Simulation summary

Calculations on a (001)-oriented monoclinic Ta6Ga2Ge9As surface (C2) (slab: large) with RPBE yield an adsorption energy of H by RPBE of -0.17 eV, an adsorption energy of N by RPBE of -0.65 eV and an adsorption energy of H less that of N by RPBE of 0.48 eV.